crystal, symmetry, theory, formation energy [eV/atom]
Cs2CuAlBr6, "Fm-3m, No. 225", PET-OMAD-S (machine-learned potential), -1.31
HfTaSi, "Pnma, No. 62", SevenNet-l3i5 (machine-learned potential), -0.67
GeSi4C5, R3m, DFT-PBE, -0.13
HfNbB2, Pmn21, DFT-r2SCAN, -0.83